At the PBEsol ΔSCF on r2SCAN+rVV10 geometries level, a surface O atom (bonded to 3 Al; accepting an H bond from O; 2.4 Å below the adsorbate-free surface's top heavy atom) beside reacted SiMe3Cl (split into C3H9Si (on O) and Cl (on Al)) on Al2O3(0001) (α phase, hydroxylated, terminal OH: 5.1 nm⁻², bridging OH: 5.1 nm⁻²) (surface coverage 0.73 nm⁻²) (remark: its lab check passed, but had no case like this; other products may be lower) shows a core-level O 1s binding energy (from the vacuum level of the adsorbate-free surface, calibrated to one measured line) of 536.39 eV and a core-level O 1s binding-energy shift (relative to the substrate's own line) of -0.12 eV.
At the r2SCAN+rVV10 level, NH2 on the (0001) face of β-Si3N4 carrying 6.0 Si–H and 6.0 NH per square nanometre (adsorbed without dissociation, 0.67/nm²) (remark: at best metastable, as a reacted form is lower in r2SCAN+rVV10) shows a deformation energy of the surface of 0.02 eV, a deformation energy of the adsorbate of 0.01 eV, an interaction energy of the deformed adsorbate and surface of -0.34 eV, a nonlocal dispersion term of the adsorption energy of -0.10 eV, a zero-point energy change on adsorption of 0.04 eV and a highest harmonic wavenumber of the adsorbate of 3454 cm-1.